CoPt5 (No. 12) | DFT (r2SCAN) | nearest neighbours (Co–Pt) 2.69 Å | nearest neighbours (Pt–Pt) 2.71 Å
Tl2PbI2Cl2 (No. 139) | r²SCAN+rVV10 | nearest neighbours (Pb–Cl) 2.76 Å | nearest neighbours (Pb–I) 3.17 Å | nearest neighbours (Tl–I) 3.32 Å
CsK2AlF6 (No. 14) | DFT (r2SCAN) | nearest neighbours (Al–F) 1.81 Å | nearest neighbours (K–F) 2.60 Å | nearest neighbours (Cs–F) 2.80 Å
Sr2AmO4 (No. 55) | DFT (r2SCAN) | nearest neighbours (Am–O) 2.15 Å | nearest neighbours (Sr–O) 2.50 Å